{"formula": "CsSm(CO3)2", "sg": "C2/c", "case": "Mg on Sm's site", "xc": "r2SCAN with HSE06 band edges", "remark": "further charges may be stable; 4f levels left out", "(0/-) thermodynamic transition level above the valence band edge [eV]": 1.98, "(0/-) thermodynamic transition level below the conduction band edge [eV]": 4.06}
{"formula": "alpha-Al2O3", "sg": "R-3c, rhombohedral", "case": "complex of aluminum-site zirconium and aluminum-site zirconium", "xc": "HSE06 hybrid DFT", "(-/2-) thermodynamic transition level above the valence band edge [eV]": 7.74, "(-/2-) thermodynamic transition level below the conduction band edge [eV]": 0.37}
{"formula": "β-Ca3Al2N4", "case": "nitrogen-site vacancy, site 8f at 0.16 0.07 0.58", "xc": "HSE06 hybrid DFT", "remark": "further charges may be stable", "(3+/2+) thermodynamic transition level above the valence band edge [eV]": 0.47, "(3+/2+) thermodynamic transition level below the conduction band edge [eV]": 3.28, "(2+/+) thermodynamic transition level above the valence band edge [eV]": 1.05, "(2+/+) thermodynamic transition level below the conduction band edge [eV]": 2.69}
{"formula": "monoclinic HfO2", "sg": "P21/c", "case": "F on O's site next to Y on Hf's site", "xc": "HSE06 hybrid DFT", "remark": "at or just beyond a band edge in HSE06", "(-/2-) thermodynamic transition level above the valence band edge [eV]": 5.79, "(-/2-) thermodynamic transition level below the conduction band edge [eV]": -0.10}
{"formula": "PbUO4", "sg": "Pbcm", "case": "Tl on Pb's site", "xc": "r2SCAN with HSE06 band edges", "(+/-) thermodynamic transition level above the valence band edge [eV]": 0.93, "(+/-) thermodynamic transition level below the conduction band edge [eV]": 2.21}
{"formula": "ordered Ga0.5Al0.5P", "sg": "I-42d, tetragonal", "case": "phosphorus-site oxygen", "xc": "HSE06 hybrid DFT", "remark": "further charges may be stable", "(+/-) thermodynamic transition level above the valence band edge [eV]": 1.57, "(+/-) thermodynamic transition level below the conduction band edge [eV]": 0.71}
{"formula": "La2MgZnTe5", "sg": "Cmc2_1, orthorhombic", "case": "zinc-site vacancy", "xc": "r2SCAN+rVV10 with HSE06 band edges", "remark": "further charges may be stable", "(2+/0) thermodynamic transition level above the valence band edge [eV]": 0.04, "(2+/0) thermodynamic transition level below the conduction band edge [eV]": 1.33, "(0/2-) thermodynamic transition level above the valence band edge [eV]": 0.49, "(0/2-) thermodynamic transition level below the conduction band edge [eV]": 0.88}
{"formula": "SrBiO2Br", "sg": "Cmcm, orthorhombic", "case": "oxygen-site fluorine", "xc": "HSE06 hybrid DFT", "remark": "further charges may be stable", "(+/-) thermodynamic transition level above the valence band edge [eV]": 3.39, "(+/-) thermodynamic transition level below the conduction band edge [eV]": 0.86}
{"formula": "ScSe2", "sg": "C2/m, monoclinic", "case": "selenium-site iodine, site 4i at 0.19 0 0.72", "xc": "HSE06 hybrid DFT", "(+/0) thermodynamic transition level above the valence band edge [eV]": 0.88, "(+/0) thermodynamic transition level below the conduction band edge [eV]": 0.02}
{"formula": "zincblende Si0.5Ge0.5", "case": "complex of germanium-site tin and a germanium-site vacancy, an ordered alloy", "xc": "r2SCAN meta-GGA", "remark": "Sn_Ge–v_Ge(0) can rearrange into a lower defect; Sn_Ge–v_Ge(-1) can rearrange into a lower defect", "(0/-) thermodynamic transition level above the valence band edge [eV]": 0.32}
{"formula": "AgZnGaTe3", "sg": "Cm, monoclinic", "case": "gallium antisite on the zinc site", "xc": "HSE06 hybrid DFT", "(+/0) thermodynamic transition level above the valence band edge [eV]": 0.96, "(+/0) thermodynamic transition level below the conduction band edge [eV]": 0.01}
{"formula": "Mg5CdS6", "sg": "C2/m", "case": "Li on Mg's site, site 4g at 0 0.33 0", "xc": "HSE06 hybrid DFT", "(+/-) thermodynamic transition level above the valence band edge [eV]": 0.25, "(+/-) thermodynamic transition level below the conduction band edge [eV]": 2.82}
{"formula": "Au3NbTe4", "sg": "P-43m, cubic", "case": "niobium-site tungsten", "xc": "HSE06 hybrid DFT", "(+/0) thermodynamic transition level above the valence band edge [eV]": 0.93, "(+/0) thermodynamic transition level below the conduction band edge [eV]": 0.65, "(0/-) thermodynamic transition level above the valence band edge [eV]": 1.42, "(0/-) thermodynamic transition level below the conduction band edge [eV]": 0.16}
{"formula": "1T-TiS2", "case": "sulfur-site phosphorus", "xc": "DD-RSH-CAM", "(+/-) thermodynamic transition level above the valence band edge [eV]": 0.12, "(+/-) thermodynamic transition level below the conduction band edge [eV]": 0.51}
{"formula": "Sc2S3", "sg": "P-1", "case": "P on S's site, site 2i at 0.01 0.71 0.88", "xc": "HSE06 hybrid DFT", "remark": "further charges may be stable", "(+/-) thermodynamic transition level above the valence band edge [eV]": 0.74, "(+/-) thermodynamic transition level below the conduction band edge [eV]": 1.49}
{"formula": "anti-ReO3 Cu3N", "case": "nitrogen-site oxygen", "xc": "r2SCAN with HSE06 band edges", "(+/0) thermodynamic transition level above the valence band edge [eV]": 0.85, "(+/0) thermodynamic transition level below the conduction band edge [eV]": 0.02}
{"formula": "beta-Si3N4", "case": "complex of silicon-site boron and silicon-site magnesium", "xc": "HSE06 hybrid DFT", "(0/2-) thermodynamic transition level above the valence band edge [eV]": 1.07, "(0/2-) thermodynamic transition level below the conduction band edge [eV]": 4.71, "(2-/3-) thermodynamic transition level above the valence band edge [eV]": 2.65, "(2-/3-) thermodynamic transition level below the conduction band edge [eV]": 3.13}
{"formula": "Ba5P2O2", "sg": "Ima2, orthorhombic", "case": "oxygen-site vacancy, site 4a at 0 0 0.4", "xc": "DD-RSH-CAM", "(2+/+) thermodynamic transition level above the valence band edge [eV]": 0.71, "(2+/+) thermodynamic transition level below the conduction band edge [eV]": 1.48, "(+/0) thermodynamic transition level above the valence band edge [eV]": 1.72, "(+/0) thermodynamic transition level below the conduction band edge [eV]": 0.47, "(0/-) thermodynamic transition level above the valence band edge [eV]": 1.98, "(0/-) thermodynamic transition level below the conduction band edge [eV]": 0.21}
{"formula": "stannite Cu2HgSnTe4", "case": "mercury antisite on the copper site", "xc": "r2SCAN+rVV10 with HSE06 band edges", "remark": "further charges may be stable", "(+/0) thermodynamic transition level above the valence band edge [eV]": 0.38, "(+/0) thermodynamic transition level below the conduction band edge [eV]": 0.01}
{"formula": "CdTe", "case": "tellurium-site iodine", "xc": "r2SCAN+rVV10 with HSE06 band edges", "(+/0) thermodynamic transition level above the valence band edge [eV]": 1.56, "(+/0) thermodynamic transition level below the conduction band edge [eV]": 0.01, "measured": "CdTe (F-43m): defect level below the conduction band 14 meV (for I, donor, Te site, photoluminescence), defect level below the conduction band 14.8 meV (for I, donor, Te site, Hall effect)"}
{"formula": "ZnSeO3", "sg": "Pnma, orthorhombic", "case": "oxygen-site carbon, site 8d at 0.19 0.08 0.37", "xc": "HSE06 hybrid DFT", "remark": "further charges may be stable", "(-/2-) thermodynamic transition level above the valence band edge [eV]": 2.83, "(-/2-) thermodynamic transition level below the conduction band edge [eV]": 2.35}
{"formula": "In4Sn3O12", "sg": "P1", "case": "Al on Sn's site, site 1a at 0.4 0.69 0.86", "xc": "HSE06 hybrid DFT", "(3+/2+) thermodynamic transition level above the valence band edge [eV]": 0.80, "(3+/2+) thermodynamic transition level below the conduction band edge [eV]": 1.94, "(2+/+) thermodynamic transition level above the valence band edge [eV]": 0.91, "(2+/+) thermodynamic transition level below the conduction band edge [eV]": 1.83, "(+/-) thermodynamic transition level above the valence band edge [eV]": 1.41, "(+/-) thermodynamic transition level below the conduction band edge [eV]": 1.34}
{"formula": "AgTaS3", "sg": "Cmcm", "case": "Ta vacancy", "xc": "r2SCAN with HSE06 band edges", "remark": "further charges may be stable", "(+/-) thermodynamic transition level above the valence band edge [eV]": 0.11, "(+/-) thermodynamic transition level below the conduction band edge [eV]": 0.28}
{"formula": "SrMg2Bi2", "sg": "P-3m1, trigonal", "case": "magnesium-site vacancy", "xc": "HSE06 hybrid DFT", "(0/-) thermodynamic transition level above the valence band edge [eV]": 0.02, "(0/-) thermodynamic transition level below the conduction band edge [eV]": 1.10, "(-/2-) thermodynamic transition level above the valence band edge [eV]": 0.08, "(-/2-) thermodynamic transition level below the conduction band edge [eV]": 1.04}